First-principles data

Tetrakis(dimethylamido)hafnium adsorbed on a full inhibitor layer of methanethiol (bound by MeSH → CH3S* + ½ H2; 6.1 per nm²), less one molecule per cell, on clean Cu(111) surface (1.48 nm² surface unit cell, gas-phase pressure of 10 Pa) was studied in transition-state theory on rev-vdW-DF2//r2SCAN+rVV10 (remark: not checked against measurements; the inhibitors move aside, over an unknown barrier; with estimated vibrations), where its log10 of the fractional coverage of physisorbed or chemisorbed intact molecules in equilibrium with the gas at 250 °C, not counting reactions equals -16.1.

Within transition-state theory on r2SCAN+rVV10, 1-octanethiol adsorbed on clean Mo(110) surface (1.54 nm² surface unit cell, gas-phase pressure of 10 Pa) is found to have a log10 of the fractional coverage of physisorbed or chemisorbed intact molecules in equilibrium with the gas at 250 °C, not counting reactions of 0.0.

Within transition-state theory on r2SCAN+rVV10, isopropoxodimethylaluminium adsorbed on a full inhibitor layer of (dimethylamino)trimethylsilane (bound by SiMe3(NMe2) → SiC5H14N* + ½ H2; 2.0 per nm²), less one molecule per cell, on bare W(110) (1.48 nm² cell, gas at 10 Pa) (remark: not checked against measurements; with estimated vibrations) is found to have a log10 of the fractional coverage of physisorbed or chemisorbed intact molecules in equilibrium with the gas at 250 °C, not counting reactions of 0.0.

Within transition-state theory on r2SCAN+rVV10, HfCl4 adsorbed on a full inhibitor layer of butanal (bound by butanal → C4H7O* + ½ H2; 3.8 per nm²), less one molecule per cell, on bare Ru(0001) (1.57 nm² cell, gas at 10 Pa) (remark: not checked against measurements; the inhibitors move aside, over an unknown barrier; with estimated vibrations) is found to have a log10 of the fractional coverage of physisorbed or chemisorbed intact molecules in equilibrium with the gas at 250 °C, not counting reactions of 0.0.

Tricarbonyl(1,3-cyclohexadiene)ruthenium adsorbed on a full inhibitor layer of trimethoxy(propyl)silane (bound by Si(nPr)(OMe)3 + H* → SiC5H13O2* + CH4O; 2.8 per nm²), less one molecule per cell, on amorphous SiO2 surface bearing 4.1 OH groups per nm² (1.45 nm² surface unit cell, gas-phase pressure of 10 Pa) was studied in transition-state theory on HSE06-D3(BJ)//r2SCAN+rVV10 (remark: not checked against measurements; one patch of a glass that a learned potential made; the slab has a lower form; with estimated vibrations), where its log10 of the fractional coverage of physisorbed or chemisorbed intact molecules in equilibrium with the gas at 250 °C, not counting reactions equals -7.6.

Isopropoxodimethylaluminium adsorbed on amorphous Al2O3 surface bearing 7.2 OH groups per nm² (1.11 nm² surface unit cell, gas-phase pressure of 10 Pa) was studied in transition-state theory on rev-vdW-DF2//r2SCAN+rVV10 (remark: not checked against measurements; includes a surface proton's move; one patch of a glass that a learned potential made; the slab has a lower form), where its log10 of the fractional coverage of physisorbed or chemisorbed intact molecules in equilibrium with the gas at 250 °C, not counting reactions equals 0.0.

Tetrakis(dimethylamido)hafnium adsorbed on a full inhibitor layer of aniline (bound by aniline → C6H6N* + ½ H2; 4.5 per nm²), less one molecule per cell, on bare TiN(100) (1.78 nm² cell, gas at 10 Pa) was studied in transition-state theory on optB88-vdW//r2SCAN+rVV10 (remark: not checked against measurements; with estimated vibrations), where its log10 of the fractional coverage of physisorbed or chemisorbed intact molecules in equilibrium with the gas at 250 °C, not counting reactions equals -7.5.

Bis(cyclopentadienyl)ruthenium adsorbed on a full inhibitor layer of acetic acid (bound by AcOH + NH2* → C2H3O2* + NH3; 4.3 per nm²) on amorphous Si3N4 with 4.3 NH2 and 4.3 NH per 100 Å² of surface (1.16 nm² surface unit cell, gas-phase pressure of 10 Pa) was studied in transition-state theory on HSE06-D3(BJ)//r2SCAN+rVV10 (remark: not checked against measurements; one patch of a glass that a learned potential made; the slab has a lower form; with estimated vibrations), where its log10 of the fractional coverage of physisorbed or chemisorbed intact molecules in equilibrium with the gas at 250 °C, not counting reactions equals -5.4.

Within transition-state theory on r2SCAN+rVV10, (cyclopentadienyl)tris(dimethylamido)hafnium adsorbed on a full inhibitor layer of methanethiol (bound by MeSH + OH* → CH3S* + H2O; 3.3 per nm²) on amorphous HfO2 surface bearing 6.7 OH groups per nm² (1.19 nm² surface unit cell, gas-phase pressure of 10 Pa) (remark: not checked against measurements; one patch of a glass that a learned potential made; with estimated vibrations) is found to have a log10 of the fractional coverage of physisorbed or chemisorbed intact molecules in equilibrium with the gas at 250 °C, not counting reactions of -6.3.

Within transition-state theory on rev-vdW-DF2//r2SCAN+rVV10, tetrakis(dimethylamido)hafnium adsorbed on a full inhibitor layer of aniline (bound by aniline → C6H6N* + ½ H2; 2.0 per nm²) on clean Co(0001) surface (1.47 nm² surface unit cell, gas-phase pressure of 10 Pa) (remark: not checked against measurements; the inhibitors move aside, over an unknown barrier; with estimated vibrations) is found to have a log10 of the fractional coverage of physisorbed or chemisorbed intact molecules in equilibrium with the gas at 250 °C, not counting reactions of -6.8.

Bis(ethylcyclopentadienyl)ruthenium adsorbed on a full inhibitor layer of aniline (bound by aniline + OH* → C6H6N* + H2O; 3.6 per nm²) on Co native oxide surface model: wurtzite CoO(0001), 5.7 OH/nm², all bridging (1.40 nm² surface unit cell, gas-phase pressure of 10 Pa) was studied in transition-state theory on HSE06-D3(BJ)//r2SCAN+rVV10 (remark: not checked against measurements; with estimated vibrations), where its log10 of the fractional coverage of physisorbed or chemisorbed intact molecules in equilibrium with the gas at 250 °C, not counting reactions equals -6.9.